Computed values

DFT (r2SCAN) gives the Mössbauer hyperfine parameters of 119Sn in cubic Sm2Ru3Sn5 [I-43m, no. 217] a mean isomer shift against CaSnO3 or SnO2 of 1.84 mm/s.

DFT (r2SCAN) predicts that CaLa2Sc [R-3m] has a mean Bader charge (Ca) of 0.86 e, a mean Bader charge (La) of -0.41 e and a mean Bader charge (Sc) of -0.04 e.

DFT (r2SCAN) predicts that tetragonal CrFeNi6 [P4/mmm, no. 123] has a net magnetic moment of 1.20 μB/atom.

r²SCAN+rVV10 predicts that triclinic InSnICl2 [P1, no. 1] has a field gradient Vzz (I) of 30.8 ×10²¹ V/m², a field gradient's asymmetry (I) of 0.33, a quadrupole coupling size (I) of 512 MHz and a highest NQR line (I) of 151 MHz.

DFT (r2SCAN) predicts that tetragonal LiBiPt2O4 [P4/nmm, no. 129] has a mean Bader basin volume (Li) of 2.9 Å³, a mean Bader basin volume (Bi) of 18.5 Å³, a mean Bader basin volume (Pt) of 18.1 Å³ and a mean Bader basin volume (O) of 11.6 Å³.

r²SCAN+rVV10 predicts that monoclinic Rb3KTh2Te6 [C2/m, no. 12] has an energy above hull of 26 meV/atom, a cohesive energy of 4.03 eV/atom, a density of 5.17 g/cm³ and a formation energy with spin-orbit coupling of -1.433 eV/atom.

DFT (r2SCAN) gives MnIr2 [Pnma] a shear modulus of 130 GPa, a Young's modulus of 333 GPa, a Poisson ratio of 0.28, a density of 17.6 g/cm³, a hydrostatic bulk modulus of 250 GPa and a universal anisotropy index of 0.28.

DFT (r2SCAN) gives cubic NiPdAgIn [F-43m, no. 216] a colour CIELAB (L*) of 82, a colour CIELAB (a*) of 0.00, a colour CIELAB (b*) of 7 and a colour CIELAB (C*) of 7.